When tetrakis(dimethylamido)hafnium adsorbed on a full inhibitor layer of aniline (bound by aniline → C6H6N* + ½ H2; 3.9 per nm²), less one molecule per cell, on bare Cu(100) surface (1.01 nm² of surface per supercell) is calculated with transition-state theory on optB88-vdW//r²SCAN+rVV10 (remark: not checked against measurements; with estimated vibrations), the Arrhenius activation energy E_a,des for desorption of the intact molecule, T = 250 °C is 1.22 eV, the decadic logarithm of the molecular desorption rate constant in s⁻¹ at 150 °C is 4.6, the decadic logarithm of the molecular desorption rate constant in s⁻¹ at 250 °C is 7.4 and the decadic logarithm of the molecular desorption rate constant in s⁻¹ at 350 °C is 9.2.
When H2 adsorbed on TiN(111) with a full layer of O in the places of the next N, and H on one O in three, carrying the product of O-H* + WF6 → O-WF5* + HF (0.93 nm² of surface per supercell) is calculated with transition-state theory on optB88-vdW//r²SCAN+rVV10 (remark: not checked against measurements), the Arrhenius activation energy E_a,des for desorption of the intact molecule, T = 250 °C is 0.03 eV, the decadic logarithm of the molecular desorption rate constant in s⁻¹ at 150 °C is 11.9, the decadic logarithm of the molecular desorption rate constant in s⁻¹ at 250 °C is 12.0, the decadic logarithm of the molecular desorption rate constant in s⁻¹ at 350 °C is 12.0 and the decadic logarithm of the molecular desorption rate constant in s⁻¹ at 450 °C is 12.0.
We ran transition-state theory on ωB97M-V//r²SCAN+rVV10 on tris(cyclopentadienyl)lanthanum adsorbed on a full inhibitor layer of (dimethylamino)trimethylsilane (bound by SiMe3(NMe2) + H* → SiC3H9* + C2H7N; 2.5 per nm²), less one molecule per cell, on amorphous HfO2 with 6.7 OH/nm² (1.19 nm² of surface per supercell) (remark: not checked against measurements; one patch of a glass that a learned potential made; with estimated vibrations) and found that its Arrhenius activation energy E_a,des for desorption of the intact molecule, T = 250 °C is 1.45 eV, its decadic logarithm of the molecular desorption rate constant in s⁻¹ at 150 °C is 2.1, its decadic logarithm of the molecular desorption rate constant in s⁻¹ at 250 °C is 5.4 and its decadic logarithm of the molecular desorption rate constant in s⁻¹ at 350 °C is 7.7.
When trimethylaluminium adsorbed on a full inhibitor layer of butanethiol (bound by BuSH → C4H9S* + ½ H2; 6.1 per nm²), less one molecule per cell, on bare W(110) surface (1.48 nm² of surface per supercell) is calculated with transition-state theory on optB88-vdW//r²SCAN+rVV10 (remark: not checked against measurements; the reference layer relaxed to a lower form; with estimated vibrations), the Arrhenius activation energy E_a,des for desorption of the intact molecule, T = 250 °C is 0.43 eV, the decadic logarithm of the molecular desorption rate constant in s⁻¹ at 150 °C is 10.7, the decadic logarithm of the molecular desorption rate constant in s⁻¹ at 250 °C is 11.7 and the decadic logarithm of the molecular desorption rate constant in s⁻¹ at 350 °C is 12.4.
When bis(acetylacetonato)dioxomolybdenum adsorbed on a full inhibitor layer of (dimethylamino)trimethylsilane (bound by SiMe3(NMe2) + H* → SiC3H9* + C2H7N; 2.7 per nm²) on amorphous Al2O3 with 7.2 OH/nm² (1.11 nm² of surface per supercell) is calculated with transition-state theory on rev-vdW-DF2//r²SCAN+rVV10 (remark: not checked against measurements; one patch of a glass that a learned potential made; the slab has a lower form; with estimated vibrations), the Arrhenius activation energy E_a,des for desorption of the intact molecule, T = 250 °C is 0.64 eV, the decadic logarithm of the molecular desorption rate constant in s⁻¹ at 150 °C is 10.9 and the decadic logarithm of the molecular desorption rate constant in s⁻¹ at 250 °C is 12.4.
We ran transition-state theory on HSE06-D3(BJ)//r²SCAN+rVV10 on H2O adsorbed on a full inhibitor layer of CF3COOH (bound by CF3COOH + OH* → C2O2F3* + H2O; 3.4 per nm²) on amorphous SiO2 with 4.1 OH per nm² (1.45 nm² cell) (remark: r2SCAN+rVV10 missed its lab check on layers' densities and losses; one patch of a glass that a learned potential made; the slab has a lower form) and found that its Arrhenius activation energy E_a,des for desorption of the intact molecule, T = 250 °C is 0.41 eV, its decadic logarithm of the molecular desorption rate constant in s⁻¹ at 150 °C is 11.0, its decadic logarithm of the molecular desorption rate constant in s⁻¹ at 250 °C is 12.0, its decadic logarithm of the molecular desorption rate constant in s⁻¹ at 350 °C is 12.6 and its decadic logarithm of the molecular desorption rate constant in s⁻¹ at 450 °C is 13.0.
We ran transition-state theory on HSE06-D3(BJ)//r²SCAN+rVV10 on MoCl5 adsorbed on a full inhibitor layer of trimethoxy(propyl)silane (bound by Si(nPr)(OMe)3 + H* → SiC5H13O2* + CH4O; 1.6 per nm²) on amorphous Ta2O5 with 4.7 OH per nm² (1.27 nm² cell) (remark: not checked against measurements; one patch of a glass that a learned potential made; the slab has a lower form; with estimated vibrations) and found that its Arrhenius activation energy E_a,des for desorption of the intact molecule, T = 400 °C is 1.27 eV, its decadic logarithm of the molecular desorption rate constant in s⁻¹ at 250 °C is 5.4, its decadic logarithm of the molecular desorption rate constant in s⁻¹ at 400 °C is 8.1 and its decadic logarithm of the molecular desorption rate constant in s⁻¹ at 550 °C is 9.8.
We ran transition-state theory on optB88-vdW//r²SCAN+rVV10 on bis(ethylcyclopentadienyl)ruthenium adsorbed on a full inhibitor layer of bis(dimethylamino)dimethylsilane (bound by SiMe2(NMe2)2 + H* → SiC4H12N* + C2H7N; 2.0 per nm²), less one molecule per cell, on native oxide of molybdenum, modeled as amorphous MoO3 with 4.1 OH per nm² (1.46 nm² of surface per supercell) (remark: not checked against measurements; one patch of a glass that a learned potential made; the adsorbed precursor is ionized, so this holds only at about one per cell; with estimated vibrations) and found that its Arrhenius activation energy E_a,des for desorption of the intact molecule, T = 250 °C is 1.19 eV, its decadic logarithm of the molecular desorption rate constant in s⁻¹ at 150 °C is 4.0, its decadic logarithm of the molecular desorption rate constant in s⁻¹ at 250 °C is 6.7 and its decadic logarithm of the molecular desorption rate constant in s⁻¹ at 350 °C is 8.6.
When MoF6 adsorbed on bare Ru(10-10) (0.92 nm² cell) is calculated with transition-state theory on r²SCAN+rVV10 (remark: r2SCAN+rVV10's magnetism here may be an artefact), the Arrhenius activation energy E_a,des for desorption of the intact molecule, T = 250 °C is 3.26 eV, the log₁₀ of the Arrhenius prefactor for desorption of the intact molecule, in s⁻¹, at 250 °C is 17.6, the decadic logarithm of the molecular desorption rate constant in s⁻¹ at 150 °C is -21.3, the decadic logarithm of the molecular desorption rate constant in s⁻¹ at 250 °C is -13.8, the decadic logarithm of the molecular desorption rate constant in s⁻¹ at 350 °C is -8.8 and the decadic logarithm of the molecular desorption rate constant in s⁻¹ at 450 °C is -5.2.
When H2 adsorbed on amorphous Si3N4 with 4.3 NH2 and 4.3 NH per nm², carrying the product of N-H* + Ru(EtCp)(NC4H4) → N-Ru(EtCp)* + pyrrole (1.16 nm² cell) is calculated with transition-state theory on ωB97M-V//r²SCAN+rVV10 (remark: not checked against measurements; one patch of a glass that a learned potential made; the precursor's own reaction is doubtful; the slab has a lower form), the Arrhenius activation energy E_a,des for desorption of the intact molecule, T = 250 °C is 0.03 eV, the decadic logarithm of the molecular desorption rate constant in s⁻¹ at 150 °C is 12.6, the decadic logarithm of the molecular desorption rate constant in s⁻¹ at 250 °C is 12.7, the decadic logarithm of the molecular desorption rate constant in s⁻¹ at 350 °C is 12.7 and the decadic logarithm of the molecular desorption rate constant in s⁻¹ at 450 °C is 12.7.
When MoO2Cl2 adsorbed on a full inhibitor layer of butanethiol (bound by BuSH → C4H9S* + H*; 3.6 per nm²), less one molecule per cell, on bare CoSi2(111) with the surface stacking sequence Si/Co/Si (1.10 nm² of surface per supercell) is calculated with transition-state theory on rev-vdW-DF2//r²SCAN+rVV10 (remark: not checked against measurements; with estimated vibrations), the Arrhenius activation energy E_a,des for desorption of the intact molecule, T = 400 °C is 1.89 eV, the decadic logarithm of the molecular desorption rate constant in s⁻¹ at 250 °C is 1.1, the decadic logarithm of the molecular desorption rate constant in s⁻¹ at 400 °C is 5.1 and the decadic logarithm of the molecular desorption rate constant in s⁻¹ at 550 °C is 7.7.
We ran transition-state theory on r²SCAN+rVV10 on tetrakis(dimethylamido)hafnium adsorbed on a full inhibitor layer of acetic acid (bound by AcOH → C2H3O2* + ½ H2; 7.2 per nm²), less one molecule per cell, on bare Pt(111) (1.67 nm² cell) (remark: not checked against measurements; the inhibitors move aside, over an unknown barrier; with estimated vibrations) and found that its Arrhenius activation energy E_a,des for desorption of the intact molecule, T = 250 °C is 1.24 eV, its log₁₀ of the Arrhenius prefactor for desorption of the intact molecule, in s⁻¹, at 250 °C is 23.0, its decadic logarithm of the molecular desorption rate constant in s⁻¹ at 150 °C is 8.1, its decadic logarithm of the molecular desorption rate constant in s⁻¹ at 250 °C is 11.0 and its decadic logarithm of the molecular desorption rate constant in s⁻¹ at 350 °C is 12.9.